1. amorphous Ga-Zn oxide (Ga:Zn = 2:1), O atom (bonded to 2 Ga and 2 Zn at 1.87 to 2.15 Å), defect-free, quenched sample 1: r²SCAN with semicore states (remark: such values missed their lab check; a learned potential made the glass) quadrupole coupling C_Q of ¹⁷O 2.08 MHz
2. amorphous InGaZnO4 (cooled at 3 K/ps), O atom (bonded to 1 In, 1 Ga and 2 Zn; 3.49 Å from the defect) at interstitial H (charge -1; as H on metal; nearest metals In at 1.7 Å, Zn at 2.5 Å, Ga at 2.7 Å, Ga at 2.7 Å and Ga at 3.6 Å): LAK on r²SCAN geometries (remark: such values missed their lab check; a learned potential made the glass; usually not the lowest form at this charge; includes a lasting rearrangement of the glass) quadrupole coupling C_Q of ¹⁷O 3.31 MHz
3. a-In–Ga–Zn–O with cation ratio In:Ga:Zn = 1:1:2, O atom (bonded to 1 In, 1 Ga and 1 Zn at 1.82 to 2.03 Å), quenched sample no. 2, free of defects: r²SCAN with semicore states (remark: such values missed their lab check; a learned potential made the glass) quadrupole coupling C_Q of ¹⁷O 4.69 MHz
4. a-In–Ga–Zn–O with cation ratio In:Ga:Zn = 10:1:1, O atom (bonded to 4 In; 3.85 Å from the defect) at interstitial H (charge -1; as a hydroxyl; nearest metals In at 2.6 Å, Ga at 2.7 Å, In at 2.7 Å, In at 3.1 Å and Zn at 3.2 Å): HSE06 on r²SCAN geometries (remark: such values missed their lab check; a learned potential made the glass; metals trap two of the electrons, and in HSE06 such forms are almost never as stable as charge +1; includes a lasting rearrangement of the glass) quadrupole coupling C_Q of ¹⁷O -1.85 MHz